Calculated properties

## WMo₂Tc₃Al (space group P4/mmm)
the Boltzmann equation for a metal (on r2SCAN's electron-phonon coupling, with PBEsol's spin-orbit correction) results
mean free path of electrons at 300 K in r2SCAN, with any correction for spin-orbit coupling: 17.2 nm
phonon-limited resistivity at 300 K in r2SCAN, with any correction for spin-orbit coupling: 20.77 μΩ cm
resistivity at 300 K of a square wire 8 nm wide in r2SCAN, with any correction for spin-orbit coupling: 29.3 μΩ cm
Drude lifetime of the electrons at 300 K in r2SCAN, with any correction for spin-orbit coupling: 18.5 fs
ratio of the highest to the lowest resistivity by direction: 7.71
phonon-limited resistivity at 300 K along the best direction: 14.74 μΩ cm

## Ga2Rh4O9 (space group P-3c1), temperature: 300
Boltzmann equation in r2SCAN results
mean lattice thermal conductivity in r2SCAN at 300 K: 25.0 W/(m K)
lattice thermal conductivity in its worst direction at 300 K by the Boltzmann equation in r2SCAN: 21.96 W/(m K)
ratio of the best direction's lattice thermal conductivity to the worst's at 300 K by the Boltzmann equation in r2SCAN: 1.21
mean width of the phonons, as a share of their frequency, at 300 K by the Boltzmann equation in r2SCAN: 0.85 %
share of the lattice thermal conductivity that is tunnelling between modes at 300 K by the Boltzmann equation in r2SCAN: 1.80 %

## Sr8Ni7H24 (space group P-3m1)
r²SCAN results
chroma C*: 10
lightness L*: 45
redness a*: 3
yellowness b*: -10
least plasma energy over polarisations: 0.34 eV
ratio of the second-greatest to the greatest of the three principal plasma energies: 0.53

## Mg₅SiSb (space group P4/mmm)
r2SCAN, from the optical spectrum results
plasma energy of the free electrons: 5.95 eV

## Ba₂Sc₂O₅ (space group P4/mmm)
r²SCAN results
electronic permittivity by r2SCAN: 4.14

## CrTi₃(PO₄)₆ (21̄1̄6) surface (space group R3), nonmagnetic calculation
r²SCAN results
remark: may be polar
surface energy: 1.06 J/m²

## Si₄BC₄P (space group R3m)
r²SCAN results
density: 3.17 g/cm³
energy above competing phases: 63 meV/atom
cohesive energy: 6.14 eV/atom

## TaW (space group Cmmm)
HSE06, intrinsic part, bands filled at 300 K results
spin Hall conductivity in HSE06: -461 ħ/e S/cm
spin Hall conductivity in HSE06 with the spin along its own flow: 229 ħ/e S/cm

## LiMnF₃ (space group Pnma)
r2SCAN+U results
density: 3.92 g/cm³
energy above competing phases: 19 meV/atom

## AsOCl (arsenic oxychloride) (space group P2₁2₁2₁), (102) surface
r2SCAN+rVV10 results
surface energy: 0.18 J/m²

## Lu₂In₂Te₃Se (space group R3̄m)
r²SCAN results
density: 6.76 g/cm³
energy above competing phases: 65 meV/atom
cohesive energy: 3.98 eV/atom

## ErCoSb (space group F4̄3m)
GGA-PBEsol results
remark: 4f levels left out
computed band gap: 0.00 eV

## La₄Nd₂O₉ (space group C2/m)
r²SCAN results
formation energy: -3.65 eV per atom

## KVCl6 (space group R-3), (41-50) surface
r2SCAN+rVV10 results
surface energy: 0.17 J/m²

## Ba₂SrAu₂Al₂O₅ (space group I4/mmm)
r²SCAN results
net magnetic moment: 0.00 μB per atom

## TaZn₃ (110) surface (space group Pm3̄m)
r²SCAN results
work function: 4.19 eV

## Bi12SiO20 (space group I23)
r2SCANh results
static dielectric constant: 43.5
expt.: static permittivity = 56

## CuAu-ordered GaAlAs₂ (space group P4̄m2), temperature: 300
HSE06 results
lattice thermal conductivity along c at 300 K by the Boltzmann equation in HSE06: 39.26 W/(m K)
expt.: Al0.5Ga0.5As (alloy, F-43m): thermal conductivity = 11 W/(m K) (alloy)

## YTe₃ (yttrium tritelluride) (space group Cmcm)
r2SCAN+rVV10 results
spin polarisation of the current, negative for the minority spin: 0.00 %
root-mean-square Fermi velocity: 14.85 10⁵ m/s
lowest plasma frequency of any direction: 0.57 eV
resistivity times mean free path: 20.6 10⁻¹⁶ Ω m²
resistivity times mean free path, along the best axis: 13.4 10⁻¹⁶ Ω m²
plasma frequency along a: 7.23 eV

## Heusler Ru₂TaGa (space group Fm3̄m)
r²SCAN results
volume: 14.5 Å³ per atom

## Pb4TeF6 (space group R-3m)
r2SCAN+rVV10 results
net magnetic moment: 0.00 μB per atom

## IrSiP (space group Pmn2₁)
r²SCAN results
density: 9.16 g/cm³
energy above competing phases: 82 meV/atom
cohesive energy: 5.70 eV/atom

## MgGaAlO₄ (space group P4₁22)
r²SCAN results
formation energy: -2.85 eV per atom

## ZrPtGe (space group F4̄3m)
r²SCAN results
formation energy: -1.13 eV per atom

## Zr₈C₂N₃ (space group C2/m)
r²SCAN results
formation energy: -1.21 eV per atom

## Hf₃TaN₄ (space group Pm3̄m)
G0W0@r2SCAN results
lifetime of electrons at 2 eV by G0W0: 5.7 fs
inelastic mean free path of electrons at 2 eV by G0W0: 3.6 nm
inelastic mean free path of electrons at 5 eV by G0W0: 1.2 nm
lifetime of holes at 2 eV by G0W0: 5.3 fs
inelastic mean free path of holes at 2 eV by G0W0: 5.3 nm

## double perovskite Ba2ScNbO6 (space group Fm-3m)
r²SCAN results
volume: 14.0 Å³ per atom

## Sn₄AsSe₃ (space group Pm3̄m)
r2SCAN+rVV10 results
volume: 25.8 Å³ per atom

## YCo₂Si₂ (space group I4/mmm)
phonons alone in r2SCAN, at 300 K results
mean free path of electrons at 300 K in r2SCAN: 13.1 nm

## Sr₂Sn (space group Pnma), temperature: 600
r²SCAN results
lattice thermal conductivity along c at 600 K by the Boltzmann equation in r2SCAN: 0.60 W/(m K)

## Sc5Os2In4 (space group Pbam)
r2SCAN+rVV10 results
volume: 20.3 Å³ per atom

## MgTa₂O₄ (space group Pnnm)
HSE06 results
formation energy: -2.59 eV per atom